- Ru₄CoAl₅ (P4/mmm, #123), (110) surface, 4.2-Å-thick slab: PBEsol specific surface energy 2.62 J m-2
- CaYRhGa (Amm2, #38), (010) surface, 6.0-Å-thick slab: BEEF-vdW (remark: doubtful: it includes the strain energy of another functional's geometry) specific surface energy 0.98 J m-2
- Pb5Ge3O11 (P3), Bi substituting for Pb (site 7 of 9), 1 in 15: r²SCAN (remark: doubtful) net magnetic moment of the simulation cell (spin only) 0.500 μB, largest on-site spin moment 0.007 μB
- Tl3AgH4 (Imm2): r²SCAN onset of the high-absorption region (α ≥ 10/μm) 1.722 eV, reflectance R at λ = 589 nm 47.47 %, index of refraction at 589 nm 4.629, k at 589 nm 1.887, index of refraction at 193 nm 1.160, k at 193 nm 1.712
- CuBS2 (I-42d), Co substituting for Cu, 1 in 8: r²SCAN cell length a 4.986 Å, lattice constant c 9.025 Å, mean dopant-site bond length (CN = 4) 2.232 Å, volume change per atom -0.275 %
- wurtz-stannite MgCu₂SiSe₄, Sn_Se (site 1 of 3), Sn doping level: 12.5%: HSE06 calculated E_gap (HOMO-LUMO) 0.146 eV
- SrSc₂FeO₆ (R-3, #148), V_Sc⁰, 30-atom supercell: HSE06 electronic density of states near the Fermi level (within about 0.4 eV) 0.000 states/eV per atom, net magnetic moment of the simulation cell (spin only) 9 μB, largest on-site spin moment 2.773 μB
- disodium cyanamide (Na₂CN₂) (C2/m, #12), (010) surface, 14.8-Å-thick slab: r2SCAN+rVV10 calculated electronic band gap 3.28 eV
- WRhPt (I4mm), (100) surface, 5.5 Å film: LDA electronic density of states near the Fermi level (within about 0.2 eV) 1.202 states/eV per atom
- CaMgP2Se6 (R3), sheet, 4 layers: r2SCAN+rVV10 E_vac − E_CBM 4.05 eV
- A15 V₃Al: r2SCAN+rVV10 electronic density of states near the Fermi level (within about 0.4 eV) 1.215 states/eV per atom, spin polarisation in the vicinity of the Fermi level -13.30 %, largest on-site spin moment 0.446 μB
- Sc₆Ru₅Co (Immm, #71), (001) surface, 20.0-Å-thick slab: MACE-MPA-0 (machine-learned potential) specific surface energy 1.83 J m-2
- BeCdSSe (P3m1), (11-20) surface, 9.5 Å film: PBEsol specific surface energy 0.05 J m-2
- MgPt₅Pd₂ (I4/mmm, #139), (100) surface, 3.9-Å-thick slab: PBEsol vacuum work function 5.14 eV
- LuAP (LuAlO₃) (Imma, #74), Cd_Al, on 1 of 8 sublattice sites: DD-r2SCANH calculated widest band gap in the vicinity of the Fermi level 5.158 eV, calculated E_gap (HOMO-LUMO) 1.508 eV, net magnetic moment of the simulation cell (spin only) 1 μB, largest on-site spin moment 0.181 μB
- europium(II) chloride (EuCl₂) (Pnma, #62), (010) surface, 4.4-Å-thick slab: HSE03 ionization potential (IP) 5.33 eV
- Sc₂SbBi (P6₃/mmc, #194): HSE06 electronic density of states near the Fermi level (within about 0.4 eV) 0.158 states/eV per atom, modulus of rigidity (Hill average) 40.50 GPa, Young's modulus E in the Hill approximation 101.4 GPa, elastic stiffness constant C11 108.9 GPa, elastic stiffness constant C12 42.45 GPa, elastic stiffness constant C13 49.30 GPa
- Mn₄CuAl₅ (P4/mmm, #123), Al_Mn⁰ (site 2 of 2), 40-atom host supercell, chemical potentials taken from the elemental phases: r2SCAN+rVV10 (remark: doubtful: it includes the strain energy of another functional's geometry) E_form 0.61 eV
- SnSi₃Se₈ (C2, #5): HSE06 bulk modulus B 19 GPa
- Ni₈Cu₃ (C2/m, #12): HSE06 net magnetization 0.59 Bohr magnetons per atom
- GdSiO (C2/m, #12), Oᵢ⁰, 24-atom host supercell, chemical potentials taken from the elemental phases: SevenNet-0 (machine-learned potential) E_form -3.61 eV
- Ir₆Pt₄NiPd (P-1, #2): LDA calculated electronic band gap 0.00 eV
- MgCd3STe3 (P3m1): HSE06 calculated direct gap E_g,dir 1.632 eV, reciprocal of the direction-averaged inverse hole effective mass 0.314 m0
- ZrTiSe₄ (P2/m, #10): HLE17 electronic density of states near the Fermi level (within about 0.4 eV) 0.217 states/eV per atom
- Sn₆SiGe₇ (R3m, #160), Pb_Sn (site 3 of 6), Pb doping level: 5.56%: HSE06 calculated widest band gap in the vicinity of the Fermi level 0.248 eV, calculated E_gap (HOMO-LUMO) 0.248 eV
- NbRuCu (I4mm, #107): PBEsol (remark: without LO-TO splitting) highest-frequency Γ mode without LO–TO splitting 241 1/cm
- POF (P2₁, #4): HSE06+D3 calculated widest band gap in the vicinity of the Fermi level 5.359 eV, calculated E_gap (HOMO-LUMO) 5.359 eV
- ScZrZn₃, (010) surface slab, ~13 Å thick, indexed on the ordered crystal's axes: PBEsol+SOC electronic density of states near the Fermi level (within about 0.2 eV) 0.901 states/eV per atom
- GaAl₃As₂PBi (Cm, #8): HSE06 formation energy per atom -0.40 eV per atom
- LaAu₂GaSi (P4/nmm, #129): WC electronic density of states near the Fermi level (within about 0.2 eV) 0.367 states/eV per atom
- Au₄ZnGe (Fddd, #70), (010) surface, 8.9-Å-thick slab: HSE06 calculated electronic band gap 0.00 eV
- ScCu₄In₃O₈ (P2/m, #10), V_In⁰ (site 2 of 3), 32-atom supercell: PBEsol net magnetic moment of the simulation cell (spin only) 3 μB, largest on-site spin moment 0.233 μB